Calculated properties

[DFT-HSE06] monoclinic O2Zr, As substituting for O (As(O)), charge 0, spin 1/2, on the O site with 3 Zr at a mean 2.09 Å, about C1 symmetry, nucleus: Zr with 6 O at 2.03 to 2.27 Å and 1 As at 2.83 Å, 2.83 Å from the atom with the most spin (remark: this charge is never the stable one; the isotropic part is numerically unsure by about 3 MHz; the isotropic part lacks core polarization): principal ⁹¹Zr hyperfine value (smallest in size) = -11.2 MHz, principal ⁹¹Zr hyperfine value (middle in size) = -11.9 MHz, principal ⁹¹Zr hyperfine value (largest in size) = -21.6 MHz
[DFT-HSE06] ordered Hf0.5Zr0.5O2 (space group Pc), complex of a missing O atom and C substituting for O (v(O)–C(O)), polar orthorhombic phase, Hf and Zr in alternate (001) planes, charge -1, spin 1/2, on the O site with 1 Hf and 2 Zr at a mean 2.11 Å and the O site with 2 Hf and 2 Zr at a mean 2.19 Å, about C1 symmetry, nucleus: Zr with 6 O at 2.11 to 2.23 Å, with the most spin (remark: this charge is never the stable one; the isotropic part is numerically unsure by about 3 MHz; the isotropic part lacks core polarization): principal ⁹¹Zr hyperfine value (smallest in size) = -146 MHz, principal ⁹¹Zr hyperfine value (middle in size) = -150 MHz, principal ⁹¹Zr hyperfine value (largest in size) = -201 MHz